Simulation summary

Calculations on substitutional Ge on the Si site at the Si core of a Lomer dislocation in SiC (F-43m) (Burgers vector 1/2⟨110⟩, line along ⟨110⟩, glide plane (001), core structure: 5/7 ring, one defect per 12.3 Å of line) with HSE06 on r2SCAN geometries (remark: the same calculation in r2SCAN missed its lab check in Si; the crystal between the cell's cores is strongly sheared) yield a binding energy to the dislocation (positive if they attract, charge 0) of 0.44 eV. Calculations on interstitial Ca at the 90° Shockley partial in Si (Fd-3m) (Burgers vector 1/6⟨112⟩, line along ⟨110⟩, glide plane (111), core structure: glide set, with the double-period reconstruction, one defect per 15.4 Å of line) with r2SCAN (remark: this method missed its lab check) yield a binding energy to the dislocation (positive if they attract, charge +2) of 2.08 eV and a binding energy to the dislocation (positive if they attract, charge +1) of 2.13 eV. With dielectric-dependent r2SCAN hybrid on r2SCAN geometries, we obtain for Li interstitial at the Ga-core 90° Shockley partial dislocation in gallium arsenide (GaAs) (F-43m) (Burgers vector 1/6⟨112⟩, line along ⟨110⟩, glide plane (111), core structure: glide set, with the double-period reconstruction, one defect per 16.0 Å of line) (remark: the same calculation in r2SCAN missed its lab check in Si; includes the potential of a charged line, which depends on the cell) a binding energy to the dislocation (positive if they attract, charge +1) of 0.61 eV.